First-principles data

Within PBEsol, ordered Hf3Zr0.5Ti0.5As (P4/mmm, tetragonal) is found to have an atomic volume of 23 Å³/atom.